Simulation summary

We ran DFT-LDA on a bilayer of α-In2Se3-type In2S3 (fourfold side down) on α-In2Se3-type In2S3 (fourfold side up) in AcBbA AbBcA stacking (P = 4 GPa along the layer normal, ABC notation starting at the bottom, uppercase for anion sites) (remark: not checked against measurements; a layer's own planes slip at some shifts, so it may keep its form only by symmetry) and found that its energy (enthalpy) relative to AcBbA BcCaB stacking is 322.73 meV per unit cell and its spacing of the atomic planes bounding the van der Waals gap is 3.188 Å.